First-principles data

[B3LYP] InPS4 (I-4): formation energy = -0.45 eV/atom
[r²SCAN] Pd2HfIn (Fm-3m): formation energy = -0.73 eV/atom
[HSE06] barium metasilicate (I41/a): formation energy = -2.75 eV/atom; vs expt.: BaSiO3 (amorphous): formation enthalpy = -376 kcal/mol (298 K, glassy)
[r²SCAN] Y5Si3C (P63/mcm): formation energy = -0.72 eV/atom